DFT results

crystal & case & method & remark & segregation energy from the eighth atomic layer to the second atomic layer (negative if favourable) [eV] & segregation energy from the eighth atomic layer to the third atomic layer (negative if favourable) [eV] & segregation energy from the eighth atomic layer to the top atomic layer, with that site's H gone to the gas as ½ H2 (negative if favourable) [eV] \\
\hline
hydrogen-terminated Si(111) surface & neutral S atom on Si's site, surface supercell of 1.15 nm² & r2SCAN+rVV10 & this method missed its lab check & 0.06 & 0.02 & -1.29 \\